DFT results

HSE06 hybrid DFT predicts that a tantalum substitutional in Si (charge -1, spin 1, about Td symmetry, nucleus: Ta with 4 Si at 2.49 Å, part of the defect and with the most spin) has a Voronoi spin population of the atom of 1.245 electrons, a spin-up minus spin-down s occupation in the atom's PAW sphere of 0.221 electrons, a PAW-sphere p spin population of the atom of -0.002 electrons, a d-projected spin magnetization within the atom's PAW sphere of 0.941 electrons and a f-electron spin density integrated over the atomic PAW sphere of -0.001 electrons. HSE06 hybrid DFT gives Fe on Si's site in 4H-SiC in P63mc (4H polytype, charge 0, spin 2, on the hexagonal site of Si, about Cs symmetry, nucleus: Si with 4 C at 1.88 to 1.90 Å, 3.07 Å from the atom with the most spin, mean of 2 alike) a Voronoi spin population of the atom of 0.006 electrons, a spin-up minus spin-down s occupation in the atom's PAW sphere of 0.004 electrons, a PAW-sphere p spin population of the atom of 0.003 electrons and a d-projected spin magnetization within the atom's PAW sphere of -0.003 electrons. DD-PBE0 on HSE06 geometries predicts that the nitrogen-fluorine pair (N$_{i}$–F$_{O}$) in monoclinic HfO$_2$ (charge +1, spin 1/2, on the O site with 3 Hf at a mean 2.08 Å, about C1 symmetry, nucleus: Hf with 6 O at 2.11 to 2.21 Å, 1 N at 2.20 Å and 1 F at 2.26 Å, 2.2 Å from the atom with the most spin) (remark: this charge is never the stable one) has a Voronoi spin population of the atom of -0.004 electrons.